Simulation summary

gaseous CrCp(CO)2(NO), name: dicarbonyl(cyclopentadienyl)(nitrosyl)chromium
functional: ωB97X-D3(BJ)
net Hirshfeld charge on the Cr atom: 0.31 e
Cp ligand charge (Hirshfeld): -0.01 e
charge per CO ligand (Hirshfeld): -0.07 e
Hirshfeld charge on NO: -0.17 e

gaseous Cr(C6H6)(CO)2, name: (benzene)dicarbonylchromium
functional: ωB97X-D3(BJ)
remark: a ground state's spin is unsure
net Hirshfeld charge on the Cr atom: 0.25 e
Hirshfeld charge on the benzene ligand: -0.01 e
charge per CO ligand (Hirshfeld): -0.12 e
net Hirshfeld spin population at the Cr site: 1.82
Hirshfeld spin population on the benzene ligand: -0.01
Hirshfeld spin per CO: 0.10